Calculated properties

Within DFT (PBEsol), the (10-10) surface plane of SrLa2 in P-3m1, No. 164 (13.1 Å film) is found to have a surface energy σ of 0.71 J/m^2. The (100) surface plane of Pt4CuAl3 in Fmmm, No. 69 (4.0 Å film) was studied in DFT (PBEsol), where its N(E) within ~0.2 eV of EF equals 0.416 states/eV per atom. Within DFT (PBEsol), the (100) surface plane of CrPd8 in I4/mmm, No. 139 (12.3 Å film) (remark: not the ground state) is found to have a mean nearest-neighbor separation of 2.673 Å, a slab thickness between the outermost nuclei of 10.80 Å and a min. internuclear distance of 2.635 Å. rhombohedral perovskite LaCrO3 was studied in vdW-DF2, where its max. atomic spin moment ms equals 2.484 μ_B. Experiment gives LaCrO3 (orthorhombic perovskite, Pnma) an ordered moment of 2.5 μB (for Cr, neutron diffraction). Within DFT (LDA), La2PbI2 in P-3m1, No. 164 (remark: doubtful: the gap is so narrow that the bands may be inverted) is found to have an electron effective mass of 0.27 m0. V_Ga^0 (site 2 of 3) in Ba2PdAu3Ga4 in P-4m2, No. 115 (30-atom cell) was studied in r2SCAN+SOC, where its N(E) within ~0.4 eV of EF equals 0.517 states/eV per atom. Within DFT (LDA), Se_S in a sheet of ZrS2 (3.12% Se) is found to have a valence band maximum below the vacuum level of 6.49 eV. Within DFT (r2SCAN), Mo_Ti in Ti3Se4 in P6_3/m, No. 176 (1 in 12) is found to have a lattice parameter a of 9.899 Å, a c-axis length of 3.583 Å, a mean distance between the dopant and its 6 nearest neighbours of 2.611 Å and a relative change in volume per atom of -0.735 %. Al_Sn in SnSiC2 in R3m, No. 160 (1 in 7) was studied in DFT (PBEsol), where its substitutional energy equals -1.61 eV. The (11-20) surface plane of InGaNAs in R3m, No. 160 (5.6 Å film) was studied in DFT (PBEsol), where its valence band maximum below the vacuum level equals 4.88 eV. Zn2PN3 in Cmc2_1, No. 36 was studied in rev-vdW-DF2 (remark: doubtful: it includes the strain energy of another functional's geometry), where its formation energy equals -0.46 eV/atom. Within hybrid DFT (HSE06), the (110) surface plane of Zr4MnRh3 in P4/mmm, No. 123 (9.1 Å film) (remark: doubtful: it includes the strain energy of another functional's geometry) is found to have a surface energy σ of 1.81 J/m^2. Within hybrid DFT (HSE06), Bi_Ru in modified-fluorite RuO2 (12.5% Bi) is found to have a N(E) within ~0.4 eV of EF of 0.301 states/eV per atom. The (110) surface plane of CaLaZn in I4mm, No. 107 (10.2 Å film) was studied in DFT (r2SCAN), where its calculated electronic band gap equals 0.00 eV. Within DFT (r2SCAN), a (100)-oriented slab of LaAuGaAl2 (about 9 Å thick ({100} on the underlying tetragonal axes), with Zn for the outermost Al) is found to have a N(E) within ~0.2 eV of EF of 0.620 states/eV per atom. The (11-20) surface plane of RuRhCoAl in P3m1, No. 156 (4.1 Å film) was studied in hybrid DFT (HSE06) (remark: doubtful: it includes the strain energy of another functional's geometry), where its surface energy σ equals 2.06 J/m^2. Within hybrid DFT (HSE06), CdHgZn6Se8 in P-42m, No. 111 is found to have a calculated largest eigenvalue gap in the neighborhood of the Fermi level of 1.829 eV and a calculated energy separation between the highest filled and lowest empty states of 1.829 eV. Within SOGGA11, Co4NiAl3 in Cmmm, No. 65 is found to have a calculated electronic band gap of 0.00 eV. The (100) surface plane of LaCu2GaSn in P4/nmm, No. 129 (10.9 Å film) was studied in DFT (r2SCAN), where its N(E) within ~0.2 eV of EF equals 0.582 states/eV per atom. Nb2W2Ge3Si5 in Pmm2, No. 25 was studied in DFT (r2SCAN), where its lattice parameter a equals 4.643 Å, its unit-cell parameter b equals 4.645 Å and its c-axis length equals 8.110 Å. The (101) surface of Ta4FeZn in P4/mcc (7.8 Å film) was studied in DFT (r2SCAN), where its mean nearest-neighbor separation equals 2.467 Å, its slab thickness between the outermost nuclei equals 6.273 Å and its min. internuclear distance equals 2.285 Å. V_Ge^0 in La2GeS5 in Pbam, No. 55 (32-atom cell) was studied in hybrid DFT (HSE06), where its calculated largest eigenvalue gap in the neighborhood of the Fermi level equals 0.401 eV, its calculated energy separation between the highest filled and lowest empty states equals 0.401 eV, its total spin magnetic moment of the cell equals 0.000 μ_B and its max. atomic spin moment ms equals 0.000 μ_B. Within DFT (PBEsol), La_Y in CrB-type YSi in Cmcm, No. 63 (1 in 16) is found to have a N(E) within ~0.4 eV of EF of 0.564 states/eV per atom. A 2D slab of GaTeSiAs in P3m1, No. 156 (3 layers) was studied in HSE06+D3 (remark: doubtful), where its calculated smallest valence-to-conduction band gap at the same k-point equals 1.081 eV.